First-principles data

tetragonal (P42/nmc) HfO2 with Y on 6.25% of the cation sites, Sc on 6.25% of the cation sites and compensating vacancies on 3.12% of the O sites, stress-free, one quasi-random Hf28Y2Sc2O62 cell; r²SCAN+rVV10 (remark: the tetragonal cell is distorted, and is tetragonal only on average); density ρ 9.783 g/cm^3; ω<sub>eff</sub> of the polar phonons 267 cm^-1
pristine tungsten (100) surface, one impact of a neutral 15 eV He atom, normally incident, aimed 1.87 Å from a top-layer W atom and 0.60 Å from one 1.5 Å deep, substrate temperature 0 K, depths relative to the highest substrate atom, negative above it; r²SCAN molecular dynamics (remark: one trajectory, not a mean); E<sub>kin</sub>,slab(t = 89.5 fs) 0.33 eV